Simulation summary

monoclinic MoN3Y (P21/m, No. 11), (010)-oriented surface, film thickness 7.3 Å
functional: DFT (PBEsol)
electron affinity: 3.08 eV

tetragonal Hg2Mg3Se5 (I-4m2, No. 119), (100)-oriented surface, film thickness 8.5 Å
functional: HSE06 hybrid DFT
electron affinity: 4.13 eV

rhombohedral Mg2Pb2S5Sn (R-3m, No. 166), (11-20)-oriented surface, film thickness 5.9 Å
functional: r2SCAN meta-GGA
electron affinity: 3.73 eV

monoclinic P5Sb (P21/m, No. 11), (001)-oriented surface, film thickness 10.8 Å
functional: r²SCAN+SOC
electron affinity: 4.70 eV

trigonal AsGa2In2P3 (P3m1, No. 156), (11-20)-oriented surface, film thickness 8.0 Å
functional: HISS
electron affinity: 3.50 eV

Hf3S4Se6Ti2, freestanding sheet
functional: TASK
electron affinity: 5.26 eV

CdZn2S3 (P31m), (10-10) surface, 17.5 Å film
functional: r²SCAN+D3(BJ)-ATM
electron affinity: 3.71 eV

monoclinic Ca2O8Zr3 (C2/m, No. 12), (100)-oriented surface, film thickness 10.5 Å
functional: r2SCAN meta-GGA
electron affinity: 0.43 eV

trigonal H6Na2O6Pt (P-3, No. 147), freestanding sheet, thickness 1 layer
functional: r²SCAN+D3(BJ)
electron affinity: 1.60 eV

monoclinic S2SeTeW2 (Cm, No. 8), freestanding sheet, N = 2 layers
functional: r2SCAN meta-GGA
remark: doubtful
electron affinity: 5.06 eV

trigonal BaNbO6Rh (P312, No. 149), (11-20)-oriented surface, film thickness 7.9 Å
functional: DFT (PBEsol)
electron affinity: 5.67 eV

B4P3As (P3m1), (11-20) surface, 8.1 Å film
functional: DFT (PBEsol)
electron affinity: 4.61 eV

PbSnSTe (P21/m), (010) surface, 8.6 Å film
functional: r2SCAN meta-GGA
electron affinity: 3.47 eV

orthorhombic vanadyl dibromide (Immm, No. 71), freestanding sheet, thickness 1 layer
functional: HISS
remark: doubtful: this k-mesh is coarse for a metal
electron affinity: 6.15 eV

trigonal stannic oxide (P-3m1, No. 164), freestanding sheet, N = 3 layers
functional: PBEsol+D3
electron affinity: 5.99 eV
measured: SnO2 (P42/mnm): electron affinity = 4.8 eV

monoclinic LiSe2TlZn (C2/m, No. 12), (010)-oriented surface, film thickness 6.2 Å
functional: DFT-LDA
electron affinity: 3.57 eV

BaSrO2 (P-6m2), (11-20) surface, 5.5 Å film
functional: r2SCAN meta-GGA
electron affinity: 1.06 eV

trigonal CdSe2Te2Zn3 (P3m1, No. 156), (11-20)-oriented surface, film thickness 10.5 Å
functional: HISS
electron affinity: 3.51 eV

rhombohedral ClHOTh (R-3m, No. 166), freestanding sheet, N = 2 layers
functional: rVV10
electron affinity: 4.14 eV

Hf2ZrSe6 (C2/m), sheet, 2 layers
functional: r²SCAN+D3(BJ)
electron affinity: 5.07 eV

Ga2PBi (I-42d), (110) surface, 4.2 Å film
functional: HISS
electron affinity: 3.41 eV

GeSi2 (Pmna), (001) surface, 11.0 Å film, hydrogen-capped
functional: DFT (PBEsol)
electron affinity: 3.85 eV

orthorhombic BaSSe (Cmcm, No. 63), freestanding sheet, thickness 1 layer
functional: HSE06+D3
electron affinity: 2.99 eV

rhombohedral chromium silicon telluride (R-3, No. 148), freestanding sheet, thickness 1 layer
functional: r²SCAN+D3(BJ)
electron affinity: 4.44 eV